Calculated properties

- CsKBrI in R3m, rhombohedral: PET-OMat-S (machine-learned potential) average volume per atom 48.3 Å^3/atom
- Ge$_{2}$SSe$_{2}$Te in P3m1, trigonal: r²SCAN+rVV10 average volume per atom 23.3 Å^3/atom
- Mg2YNbO6 in R3: r²SCAN+rVV10 average volume per atom 11.5 Å^3/atom
- SrCa$_{3}$Mg$_{6}$Ga$_{2}$ in R3m, rhombohedral: rMS-RPBEl average volume per atom 27.8 Å^3/atom